Crystal  Symmetry  Functional  Remark  Result
CoBe5  #216  DFT-r2SCAN  the magnetic order is undecided  maximum local magnetic moment 0.13 μ_B; magnetisation μ_0M 0.03 T; abs(P(E_F)) 19 %; energy by which FM order is favored over the best competing order 0.0 meV per magnetic atom
ZnCo2S4  #31  r2SCAN+rVV10  -  maximum local magnetic moment 2.10 μ_B; magnetisation μ_0M 0.00 T; abs(P(E_F)) 0.0 %; energy by which FM order is favored over the best competing order -183 meV per magnetic atom
Zr2Ni3Si  P63/mmc  r2SCAN+rVV10  -  atomic volume 13.9 Å3/atom
Ruddlesden-Popper Sr3Cr2O7  -  r2SCAN+U  -  maximum local magnetic moment 1.65 μ_B; magnetisation μ_0M 0.00 T; energy by which FM order is favored over the best competing order -61 meV per magnetic atom
Mn3Cl2  P-3m1  DFT-r2SCAN  the magnetic order is undecided  magnetization M 0.00 Bohr magnetons per atom
CsAlTiO4  #216  DFT-HSE06  -  ΔH_f -2.95 eV atom⁻¹
Cr2PtZn  #123  DFT-PBE  -  magnetization M 0.00 Bohr magnetons per atom
GdCu2O4Cl  #123  DFT-r2SCAN  -  calculated band gap 0.00 eV
YScF6  #225  r2SCAN+U  -  mass density 2.79 g cm⁻³; energy above the convex hull of competing phases 53 meV per atom
Hf2TiO6  #14  DD-r2SCANH with spin-orbit coupling  -  offset of the lowest direct gap above the band gap computed with DD-r²SCANH 0.08 eV
CsCuZrS3  #63  DFT-PBE  -  ΔH_f -1.30 eV atom⁻¹
BaSrRu4As4  #123  DFT-r2SCAN  -  bulk modulus B_0 85 GPa